DFT results

Task: estimate the r2SCAN+rVV10 result for a surface Ir atom (bonded to 9 Ir, and to N of the adsorbate; 0.1 Å above the adsorbate-free surface's top heavy atom; one of 2 alike) beside reacted SiH(NMe2)3 (split into C6H18N3Si (on Ir) and H (on Ir)) on clean Ir(111) surface (coverage 0.98 per nm²) (remark: other products may be lower).
Answer: shortest bond length Ir-Ir 2.68 Å, longest bond length Ir-Ir 2.83 Å and bond length Ir-N (to the adsorbate) 2.22 Å